Experiment gives unstrained BeO (P63mc) a band gap of 10.6 eV. Within HSE06, wurtzite BeO (P63mc) (uniaxial [1-100] strain of +2.4%) is found to have a calculated band-gap energy of 9.32 eV.

Within PBEsol, L12 MnNi3 (uniaxial [001] strain of -1%) (remark: without LO-TO splitting) is found to have a highest-frequency Γ mode without LO–TO splitting of 304 cm^-1.

Within HSE06, AgScMnCl6 (P312) (remark: without LO-TO splitting) is found to have a highest-frequency Γ mode without LO–TO splitting of 298 cm^-1.

Experimentally, unstrained CuAlO2 (delafossite, R-3m) has a thermal conductivity of 3.5 W/(m K) (298 K, bulk material) and a thermal conductivity of 3.5 W/(m K) (298 K). Within r2SCAN, 2H-CuAlO2 (P63/mmc) (-4.5% uniaxial strain along [1-100]) is found to have a lowest zone-centre optic mode frequency (negative when imaginary) of 75.62 cm^-1, a directionally averaged lattice thermal conductivity κ_L at room temperature of 73.61 W/mK, a κ_L perpendicular to c at room temperature of 68.00 W/mK, a c-axis lattice thermal conductivity at room temperature of 84.83 W/mK and a lattice thermal conductivity (κ_xx + κ_yy + κ_zz)/3 at room temperature with one isotope per element of 74.92 W/mK.

Sb2SO6 (C2/c) ((010) biaxial strain, ε = -0.75%) was studied in r2SCAN (remark: doubtful: two programs disagree under PBEsol), where its b-axis lattice constant equals 4.754 Å and its lattice parameter c equals 8.796 Å.

Within r²SCAN+D3(BJ), Sc3GaN (P63/mmc) is found to have a mean density of states in a window of roughly ±0.2 eV centred on E_F of 0.868 states/eV per atom.

Within r2SCAN, AuCd (R-3m) (remark: doubtful) is found to have an average band velocity magnitude at E_F of 12.32 10⁵ m/s.

Within HSE06, SrMgLaIn (P4mm) is found to have a lowest zone-centre optic mode frequency (negative when imaginary) of 76.79 cm^-1.

Within PBEsol, monoclinic BaBiO3 (C2/m) ((001) biaxial strain, ε = +1%) is found to have a lowest zone-centre optic mode frequency (negative when imaginary) of 38.51 cm^-1.

SrMg2PAs (I4mm) was studied in PBEsol (remark: without LO-TO splitting), where its highest-frequency Γ mode without LO–TO splitting equals 334 cm^-1.

RhCu (P4mm) was studied in PET-OMat-S (machine-learned potential), where its elastic stiffness coefficient c44 equals 108.7 GPa, its isotropic Poisson ratio (VRH) equals 0.313, its v_L (polycrystal) equals 5.207 km s⁻¹, its S-wave velocity of the polycrystalline material equals 2.716 km s⁻¹ and its Debye temperature Θ_D from the average sound velocity equals 383.8 K.

Within OFR2, SrMg3O4 (Pm-3m) is found to have a calculated smallest direct gap of 2.288 eV.

BaCaAg2As2 (P-3m1) ((11-20) biaxial strain, ε = +1%) was studied in r2SCAN (remark: without LO-TO splitting), where its highest-frequency Γ mode without LO–TO splitting equals 196 cm^-1.

SrSnF6 (P312) (sheared by +1.8% between the [11-20] and [1-100] axes) was studied in r²SCAN+D3(BJ)-ATM, where its calculated smallest direct gap equals 6.622 eV.

Pt5Pd (Cmmm) (sheared by +1.5% between the [001] and [100] axes) was studied in PET-MAD-S 1.6 (machine-learned potential) (remark: without LO-TO splitting), where its highest-frequency Γ mode without LO–TO splitting equals 189 cm^-1.

Within HSEsol+SOC, BaIn2 (P63/mmc) is found to have a calculated band-gap energy of 0.00 eV.

Within HLE16, Al4GaN5 (Immm) ((001) biaxial strain, ε = -2.4%) is found to have a one-third of the trace of the high-frequency dielectric tensor of 5.121 and an isotropically averaged refractive index n(λ → ∞) of 2.263.

AuIrS2 (R-3m) (+1% uniaxial strain along [0001]) was studied in r²SCAN-L, where its E(ε) − E(0) equals 1.308 meV per atom and its uniaxial stress σ (positive in tension) equals 2.253 GPa.

Au2In2Sb (P-3m1) (uniaxial [11-20] strain of -3%) was studied in PBEsol (remark: doubtful: a reported test of magnetic order or of stability may not show what is said of it), where its E(ε) − E(0) equals -0.431 meV per atom.

ZnHfAs2 (R-3m) was studied in HSE06, where its formation energy per atom equals -0.52 eV/atom.

Within LDA, VPd (Pmma) is found to have a formation energy per atom of -0.21 eV/atom.

Within r2SCAN, Pb3Zr2SnO9 (P3m1) is found to have an electron effective mass m* of 0.37 m₀.

L12 VPd3 ((111) biaxial strain, ε = +1.6%) was studied in WC (remark: not the ground state), where its mean density of states in a window of roughly ±0.2 eV centred on E_F equals 1.228 states/eV per atom, its average band velocity magnitude at E_F equals 2.133 10⁵ m/s, its electron spin polarization in an energy window around E_F equals 87.73 % and its maximum spin magnetic moment on a single atom equals 1.375 μ_B.

Sn3VS7Te (P3m1) was studied in rVV10, where its magnetization M equals 0.10 μB per atom.